First-principles data

Al on Hf's site in a stack of amorphous HfO2 between TiN(001) electrodes with 5.2 more O per nm², 3.1 Å from the electrode's outer plane at interface 1, in the amorphous HfO2, at a site bonded to 1 N + 7 O, 8.6×10¹³ per cm² / DFT-PBEsol (remark: one site in one model; the defect moves or rebonds away from this site; includes a wider rearrangement of the stack; not checked against measurements) / ΔEf at the electrode EF, fcc Al and hcp Hf as chemical-potential references: 2.11 eV
thermal ALD of Mo3Si on Si-terminated Mo3Si(110) from Mo((CH3)3CN)2(N(CH3)2)2, then SiH3Cl, doses: 10 Pa for 2 s then 100 Pa for 10 s, with 5 s purges / a mean-field microkinetic model on optB88-vdW//rev-vdW-DF2 (worse than guessing on published processes) (remark: this model missed its lab check; growth from the precursor alone may be false; the model has no sink for the precursor's carbon, so any that stays limits growth; some by-products' volatility is assumed; saturation is unsure, as dense layers rebuild the surface; unlimited, CVD-like growth from an endless supply of gas, off the film's composition, with solid Si3N4 favoured; the precursor alone deposits more if its residues can form a compound) / net Mo deposition per ALD cycle at 300 °C: 0.72 atoms/nm² / net Si deposition per ALD cycle at 300 °C: 1.4 atoms/nm² / net Mo deposition per ALD cycle at 400 °C: 23 atoms/nm² / net Si deposition per ALD cycle at 400 °C: 45 atoms/nm²
gas-phase ion-pair formation e⁻ + SiMeBr3 → SiMeBr2⁺ + Br⁻ + e⁻ / ωB97M-V//ωB97X-D3(BJ) (remark: not checked against measurements) / thermodynamic threshold energy at 0 K: 7.77 eV
tetragonal (P42/nmc) HfO2 with Ba on 3.12% of the cation sites and compensating vacancies on 1.56% of the O sites, clamped to the polar phase's (111) plane at -2% biaxial strain, in its own lowest orientation, one quasi-random Hf31BaO63 cell / DFT-r2SCAN (remark: not checked against measurements; the tetragonal cell is distorted, and is tetragonal only on average) / tr(ε∞)/3: 4.69
H2 on Al-terminated θ-CuAl2(001) with 8.2 preadsorbed CH3 per nm², cell cross-section 1.46 nm^2 / RPBE//rev-vdW-DF2 (remark: the same calculation in rev-vdW-DF2 missed its lab check on clean surfaces) / E_ads (negative if bound): 0.02 eV / ΔΔE_ads vs. clean surface (positive = weaker binding): 0.01 eV
amorphous HfO2 with 6.7×10¹⁴ OH/cm², reaction O-H* + Hf(OtBu)4 → O-Hf(OtBu)3* + tBuOH (Hf(OtBu)4 = tetrakis(tert-butoxo)hafnium) at a full inhibitor layer of butylphosphonic acid (bound by BuPO3H2 + OH* → PC4H10O3* + H2O; 3.3 per nm²), less one molecule per cell,, simulation cell cross-section 1.19 nm² / r2SCAN+rVV10 (remark: not checked against measurements; a surface atom is drawn up, over an unknown barrier; an unconfirmed saddle; crowded by its periodic images; one patch of a glass that a learned potential made) / activation energy from the adsorbed state: 0.99 eV
tetragonal P42/nmc ZrO2 co-doped with La on 6.25% of cation sites and F on 3.12% of anion sites, zero stress, one Zr30La2O62F2 special quasirandom structure (SQS) / DFT-HSE06 (remark: not checked against measurements) / tr(ε∞)/3: 4.63
Ga-doped rutile TiO2 with 1 Ga replacing Ti and 1 interstitial Li per 8 formula units, lowest arrangement found, stress-free, space group P-1, the ideal rutile cell's axes a ≤ b, single domain at 0 K and fixed strain / r2SCAN+rVV10 with PBEsol's Born charges and ε∞ (remark: this method missed its lab check; undoped rutile TiO2 comes out much too soft) / dielectric constant along b between fields of ±1 MV/cm: 134 / b-axis polarization induced by an electric field of 1 MV/cm: 11.75 μC cm⁻² / stored energy density ∫E dP from 0 to 1 MV/cm along b: 5.10 J/cm³
Mo(110) (clean surface), Si atom (bonded to 4 Cl) of intact adsorbed SiCl4, areal coverage of 0.89 per square nanometer / r2SCAN ΔSCF on r2SCAN+rVV10 geometries (remark: not checked against measurements; at best metastable, as a reacted form is lower) / XPS chemical shift of Si 2p3/2 vs. Si bonded to 4 Cl in SiCl4(g) (adsorbate-free surface work function added): -2.29 eV / initial-state Si 2p3/2 binding energy shift (vs. Si bound to 4 Cl in gaseous SiCl4, work function of the adsorbate-free surface added): 1.18 eV / core-hole relaxation component of the silicon 2p3/2 binding energy shift relative to Si bonded to 4 Cl in an isolated SiCl4 molecule, vacuum-aligned by adding the work function of the adsorbate-free slab: -3.47 eV
sinoite (Si2ON2), silver replacing silicon / r2SCAN with HSE06 band edges (remark: less sure for a partly filled d or f shell; the host's gap may be too narrow) / E(0/+1) - E_VBM: 0.58 eV / E_CBM - E(0/+1): 6.04 eV / E(-1/0) - E_VBM: 1.77 eV / E_CBM - E(-1/0): 4.85 eV / E(-2/-1) - E_VBM: 3.04 eV / E_CBM - E(-2/-1): 3.57 eV
amorphous indium gallium zinc oxide with an atomic ratio of In:Ga:Zn = 1:1:2, Zn atom (neighbours O at 1.88, 1.88 and 1.97 Å; nearest metal Zn at 2.84 Å; 2.76 Å from the defect) at an O vacancy (charge +2; the missing O was bonded to 1 In and 3 Zn; nearest metals In at 2.1 Å, Zn at 2.3 Å, Zn at 2.5 Å, Zn at 2.8 Å and Ga at 3.4 Å) / LAK on r2SCAN geometries (remark: such values missed their lab check; a learned potential made the glass) / ⁶⁷Zn quadrupole coupling constant (C_Q): 55.2 MHz / η (EFG): 0.17
hydrogen abstraction from CH3OH* by acac*, yielding CH3O* and Hacac*, on Co(0001), Hacac: acetylacetone (enol), acac: acetylacetonate / optB88-vdW//rev-vdW-DF2 (remark: the same calculation in rev-vdW-DF2 missed its lab check) / transition-state energy relative to the separately adsorbed reactants: 0.32 eV
(101) face of alpha-cristobalite SiO2 carrying 4.9 hydroxyls per square nanometre as single silanols, Sn atom (in C6H20HfN3O3Sn; bonded to 3 O and N, and to 2 O of the surface) of the adsorbed product of the step Sn-O-H* + Hf(NMe2)4 → Sn-O-Hf(NMe2)3* + HNMe2 (earlier: SnCl4 binds at O-H and loses Cl as HCl, then H2O replaces the grafted group's Cl with OH, releasing HCl (three times)), areal coverage of 0.61 per square nanometer / r2SCAN on r2SCAN+rVV10 geometries (remark: the product may have lower forms) / Bader atomic charge q(Sn) in the electronic ground state: 2.49 e
a-InGaZnO4 model prepared by cooling at 270 K/ps, Ga atom (neighbours O at 1.86, 1.90 and 1.91 Å; H at 1.67 and 2.05 Å; nearest metal Zn at 3.17 Å; 1.67 Å from the defect) at an O vacancy holding two H (charge 0; as two H on metals; the missing O was bonded to 1 In, 1 Ga and 2 Zn; nearest metals Ga at 1.8 Å, Zn at 2.0 Å, In at 2.2 Å, Zn at 2.3 Å and In at 3.6 Å) / r2SCAN ΔSCF (remark: not checked against measurements; a learned potential made the glass) / XPS chemical shift ΔEb of the Ga 2p level relative to its mean in the defect-free film: 0.33 eV
B19 AuCd (Pmma), (001) top surface, current along [010], single crystal with fully diffuse surfaces / r2SCAN + a Boltzmann size-effect model (remark: not checked against measurements; its bulk resistivity comes from a calculation that missed its lab check) / square-wire resistivity at 295 K and 5 nm linewidth: 26.0 μΩ cm / square-wire resistivity at 295 K and 10 nm linewidth: 17.1 μΩ cm / square-wire resistivity at 295 K and 20 nm linewidth: 12.5 μΩ cm
Al2SiO5 on (0001)-oriented GaN, model's 2 O atoms bonded to one Ga and one Si in the amorphous Al2SiO5 in a stack / PBEsol on HSE06 geometries (remark: atoms' shifts narrowly missed their lab check; one small model of the interface) / mean initial-state O 1s binding energy shift relative to the average in the amorphous Al2SiO5 interior: -0.83 eV / minimum O 1s binding-energy shift in the initial-state approximation, referenced to the mean line inside the amorphous Al2SiO5 layer: -1.05 eV / highest initial-state contribution to the oxygen 1s binding-energy shift relative to the mean line inside the a-Al2SiO5: -0.61 eV
substitutional Sn on the Ta site in amorphous Ta36Si14N50, mean value over the sites sampled / PBEsol on r2SCAN geometries (remark: not checked against measurements; a learned potential made the glass; some hops don't start from their lowest state; the glass settled further at some sites; only 1 site gave a value; sites were chosen for an easy hop of the host's atom) / solute–vacancy binding energy for an adjacent Ta vacancy (positive = attraction): 1.02 eV
(10-14) facet of MgCl2, reaction Mg* + Cl* + H2O(g) → Mg(OH)* + HCl(g) at a top Mg atom (originally bonded to 5 Cl), 1.56 nm^2 surface supercell / ωB97M-V//r2SCAN+rVV10 (remark: not checked against measurements) / ligand uptake energy (negative = exothermic): 0.03 eV
cubic BAs (#216), carbon replacing arsenic paired with a hydrogen interstitial, most favourable atomic arrangement for each defect charge / DFT-r2SCAN (remark: not checked against measurements) / lowest principal elastic dipole moment at charge 0 (positive sign: defect expands the lattice): -11.8 eV / intermediate eigenvalue of the elastic dipole tensor in charge state 0 (positive for lattice expansion): -11.8 eV / highest principal component of the elastic dipole tensor, P_max (charge state 0, positive for expansion of the host): 1.1 eV
amorphous Al2O3 with 7.2×10¹⁴ OH/cm², diethylzinc adsorbed, simulation cell cross-section 1.11 nm² / rev-vdW-DF2//r2SCAN+rVV10 (remark: not checked against measurements; one patch of a glass that a learned potential made; the slab has a lower form) / ΔE_ads for the molecularly adsorbed state (negative = stable): -0.85 eV
Pca2₁ HfO2 with 6.25% Ca on cation sites, compensated by vacancies on 3.12% of O sites, (001) film, +2% biaxial strain, one Hf30Ca2O62 SQS / r2SCAN+rVV10 / mean Born dynamical charge of Ca: 2.53 e / mean Born dynamical charge of Hf: 5.13 e / mean Born dynamical charge of O: -2.56 e
Si3N4(0001) (β phase, NH2: 6.0 nm⁻², NH: 6.0 nm⁻²), surface N atom (bonded to H and Si, and to Si of the adsorbate; donating an H bond to N; level with the adsorbate-free surface's top heavy atom) beside the adsorbed product of the step N-SiHCl2* + NH3 → N-SiHCl(NH2)* + HCl (earlier: SiHCl3 binds at N-H and loses Cl as HCl), areal coverage of 0.67 per square nanometer / r2SCAN ΔSCF on r2SCAN+rVV10 geometries (remark: its lab check passed, but had no case like this; the product may have lower forms) / N 1s XPS binding energy referred to the vacuum level of the surface before adsorption and calibrated to a single measured peak: 401.54 eV / ΔBE(N 1s) vs. the substrate peak: 1.12 eV / N 1s CLS in the initial-state approximation, relative to the substrate peak: 0.65 eV / N 1s core-level shift from the substrate line (final-state part only): 0.47 eV
amorphous AlF3, ligand transfer F* + SiHCl(CH3)2 → Cl* + SiHF(CH3)2, which hands Cl to a top Al atom (originally bonded to 5 F), 1.39 nm² cell / r2SCAN+rVV10 (remark: one site of one small amorphous model) / r(Cl–Al) for the newly formed bond, product: 2.08 angstrom
the gas-phase dissociation Ru(allyl)I(CO)3 → RuI(CO)3 + allyl / PBE0-D3(BJ)//ωB97X-D3(BJ) (remark: not checked against measurements) / BDE(0 K): 2.45 eV